Crystal & System & Method & Remark & Gain of s electrons in the atom's sphere (relative to the same atom without the defect) \\
\hline
amorphous InGaZnO4 (cooled at 270 K/ps) & Ga atom (with a share of the trapped electrons; neighbours O at 1.82, 1.90 and 1.93 Å; nearest metal In at 2.72 Å; 1.63 Å from the defect) at an O vacancy (charge 0; the missing O was bonded to 2 In and 1 Ga; nearest metals Ga at 1.6 Å, In at 1.7 Å, In at 2.5 Å, In at 3.5 Å and In at 3.5 Å) & DFT-r2SCAN & a learned potential made the glass & 0.09 \\